First-principles data

wurtzite ZnO [P63mc], N on O's site next to Na on Zn's site, charge -1, spin 1/2, about C3v symmetry, nucleus: Na with 3 O at 2.16 to 2.17 Å and 1 N at 2.30 Å, part of the defect, 2.3 Å from the atom with the most spin
functional: HSE06
remark: the isotropic part lacks core polarization
isotropic ²³Na hyperfine coupling a: 38.7 MHz
axial ²³Na hyperfine coupling b (A∥ = a + 2b): 9.03 MHz